Computed values

V2AsN in P63/mmc, No. 194 was studied in DFT-r2SCAN, where its interband imaginary permittivity ε″ at 3 eV equals 14 and its interband imaginary permittivity ε″ at 5 eV equals 9.3.

Pd4ZnAl3 in R-3m, No. 166 was studied in DFT-r2SCAN, where its interband imaginary permittivity ε″ at 0.5 eV equals 22, its interband imaginary permittivity ε″ at 0.75 eV equals 5.1, its interband imaginary permittivity ε″ at 1 eV equals 2.3, its interband imaginary permittivity ε″ at 1.25 eV equals 1.3, its interband imaginary permittivity ε″ at 1.5 eV equals 0.89 and its interband imaginary permittivity ε″ at 2 eV equals 1.5.